Calculated properties

BN (F-43m), +1% biaxial strain in the (111) plane / PBEsol / electron band mass: 0.38 m_e
TiWC (R3m) / MACE-MPA-0 (machine-learned potential) (remark: doubtful: the cell is unstable against strain in DFT) / elastic constant C44: 5.89 GPa / ν (Hill average): 0.417
B2 PdCu, +1% uniaxial strain along [110] / MACE-MPA-0 (machine-learned potential) / lowest optical-branch frequency at the BZ center (negative for an imaginary mode): 192.8 cm⁻¹
Ruddlesden-Popper Sr2TiO4 (#139), -3% biaxial strain in the (001) plane, other dimensions held / rigid-ion Morse (force field) / energy difference ΔE with respect to the unstrained lattice: 23.19 meV/atom / average in-plane normal stress (+ tensile, − compressive): -9.815 GPa